{"formula": "CoSi2(111) without adsorbates, its outer trilayer consisting of one Co plane between two Si planes", "case": "O atom (in Cl2OW; bonded to W, and to Si and Co of the surface) of reacted WOCl4 (split into Cl2OW (on Co and Si), Cl (on Si) and Cl (on Co and Si)), θ = 0.91 nm⁻²", "xc": "r2SCAN+rVV10", "remark": "other products may be lower", "r(O-W) [angstrom]": 2.01, "O–Si bond length to the surface [angstrom]": 1.67, "O–Co bond length to the surface [angstrom]": 1.98, "height along the surface normal, measured from the adsorbate-free slab's topmost heavy atom [angstrom]": 1.2}